| Compound | Case | Functional | Remark | Result |
|---|---|---|---|---|
| a-HfO$_2$/a-SiO$_2$ stack | Si atom (bonded to 4 O at 1.58 to 1.77 Å; 2.4 Å from the defect's centre; 5.3 Å into the amorphous SiO2 from the other interface) at interstitial H (charge +1; 5.7 Å into the amorphous SiO2 from the interface) in a stack | PBEsol ΔSCF on HSE06 geometries | atoms' shifts narrowly missed their lab check; one small model of the interface; the frozen core made Si's shifts 12% too large in test molecules | Si 2p binding energy shift with respect to the same atom without the defect 1.57 eV; initial-state contribution to the Si 2p core-level shift relative to the same atom without the defect 1.59 eV; core-hole screening contribution to the Si 2p shift with respect to the same atom in the absence of the defect -0.02 eV |
| (001)Si/SiO$_2$ structure | Si atom (bonded to 1 C at 1.86 Å and 3 Si at 2.33 to 2.40 Å; bonded to the added C; 0.7 Å into the Si from the interface) at a Si dangling bond (backed by three Si, a model of the Pb1 centre) with added CH3 (charge 0; 0.5 Å into the amorphous SiO2 from the interface) in a stack | PBEsol ΔSCF on HSE06 geometries | atoms' shifts narrowly missed their lab check; one small model of the interface; the frozen core made Si's shifts 12% too large in test molecules | Si 2p binding energy shift with respect to the same atom without the defect -0.12 eV; initial-state contribution to the Si 2p core-level shift relative to the same atom without the defect -0.12 eV; core-hole screening contribution to the Si 2p shift with respect to the same atom in the absence of the defect 0.00 eV |
| SiO$_2$/4H-SiC(11-20) structure after nitridation | Si atom (bonded to 1 H at 1.78 Å and 4 C at 1.90 to 1.95 Å; bonded to the added H; 6.8 Å into the 4H-SiC from the interface) at interstitial H (charge -1; 6.8 Å into the 4H-SiC from the interface) in a stack | PBEsol ΔSCF on HSE06 geometries | atoms' shifts narrowly missed their lab check; one small model of the interface; the frozen core made Si's shifts 12% too large in test molecules | Si 2p core-level shift (CLS) referenced to the average binding energy inside the 4H-SiC with the defect absent -0.51 eV; ΔE$_{init}$(Si 2p) relative to the mean binding energy inside defect-free 4H-SiC -0.44 eV; Si 2p CLS, final-state part (ref. mean line inside defect-free 4H-SiC) -0.07 eV |
| layer of (100)-oriented o-Hf$_{0.5}$Zr$_{0.5}$O$_2$ with an amorphous SiO$_2$ underlayer | Si atom (bonded to 4 O at 1.58 to 1.69 Å; 3.2 Å from the defect's centre; 1.0 Å into the amorphous SiO2 from the interface) at an O vacancy with added Cl (charge +3; 0.5 Å into the amorphous SiO2 from the interface) in a stack | r2SCAN ΔSCF on HSE06 geometries | atoms' shifts narrowly missed their lab check; one small model of the interface; the alloy is an ordered stand-in; the frozen core made Si's shifts 12% too large in test molecules | Si 2p binding energy shift with respect to the same atom without the defect 1.17 eV |
| rhombohedral perovskite lanthanum aluminium oxide | silicon–calcium complex (Si$_\text{Al}$–Ca$_\text{La}$), charge 0, atom: Si with 6 O at 1.79 to 1.83 Å, part of the defect | HSE06 ΔSCF on r2SCAN geometries | such values missed their lab check; the frozen core may make Si's shifts 10 to 20% too large | ΔE$_B$(Si 2p) relative to Si_Al (q = +1) -0.13 eV |
| pseudomorphic Si0.5Ge0.5 on Si(001) | Si atom (bonded to 2 Si at 2.36 to 2.49 Å and 1 Ge at 2.40 Å; 2.0 Å from the defect's centre; 2.1 Å into the Si0.5Ge0.5 from the interface) at a Ge vacancy (charge 0; 3.5 Å into the Si0.5Ge0.5 from the interface) in a stack | r2SCAN ΔSCF on HSE06 geometries | atoms' shifts narrowly missed their lab check; one small model of the interface; the frozen core made Si's shifts 12% too large in test molecules | ΔBE(Si 2p) vs. the interior average of defect-free Si$_{0.5}$Ge$_{0.5}$ -0.03 eV |
| a-SiO$_2$/a-InGaZnO$_4$ stack | Si atom (bonded to 4 O at 1.58 to 1.68 Å; 3.3 Å from the defect's centre; 0.3 Å into the amorphous SiO2 from the interface) at an O vacancy (charge +2; 3.2 Å into the amorphous SiO2 from the interface) in a stack | r2SCAN ΔSCF on HSE06 geometries | atoms' shifts narrowly missed their lab check; one small model of the interface; includes a wider rearrangement of the stack; atoms move off their sites; the frozen core made Si's shifts 12% too large in test molecules | Si 2p binding energy shift with respect to the same atom without the defect 0.86 eV |
| Si4O5N2 on Si(001) | Si atom (bonded to 1 H at 1.50 Å and 3 Si at 2.36 to 2.43 Å; bonded to the added H; 0.8 Å into the Si from the interface) at an O vacancy with added H (charge +1; 0.1 Å into the Si from the interface) in a stack | r2SCAN ΔSCF on HSE06 geometries | atoms' shifts narrowly missed their lab check; one small model of the interface; the frozen core made Si's shifts 12% too large in test molecules | Si 2p binding energy shift with respect to the same atom without the defect -0.32 eV |